Compound; Space group; System; Theory; Remark; Result
monoclinic HfO2; P21/c; Nb on Hf's site, net spin 1 μB at charge 0 and 2 μB at charge -1; hybrid DFT (HSE06); "the host also self-traps holes; such values missed their lab check"; photoluminescence linewidth at 0 K for recombination of a valence-band hole with the defect in charge state -1 0.55 eV
c-silicon; -; W_Si, net spin 2 μB at charge 0 and 1 μB at charge -1; DD-r2SCAN; such values missed their lab check; photoluminescence linewidth at 0 K for recombination of a valence-band hole with the defect in charge state -1 0.10 eV
hexagonal gallium nitride; -; Si_N, net spin 1 μB at charge 0 and 0 μB at charge -1; hybrid DFT (HSE06); such values missed their lab check; "full width at half maximum of the emission band at 0 K for electron capture at charge 0 0.40 eV; photoluminescence linewidth at 0 K for recombination of a valence-band hole with the defect in charge state -1 0.37 eV"
α-quartz silica; -; Pt_Si, net spin 1 μB at charge -3 and 0 μB at charge -4; DFT (r2SCAN); "one charge is never the lowest (negative U); an unsure charge correction; such values missed their lab check"; photoluminescence linewidth at 0 K for recombination of a valence-band hole with the defect in charge state -4 0.55 eV